{"compound": "PbSn2ZnS4", "space_group": "P2/m, no. 10", "method": "N12", "remark": "doubtful: it includes the strain energy of another functional's geometry", "heat of formation [eV/atom]": -0.31}
{"compound": "Ga4Al3N2As5", "space_group": "R3m", "method": "PET-OMAD-S (machine-learned potential)", "heat of formation [eV/atom]": -0.29}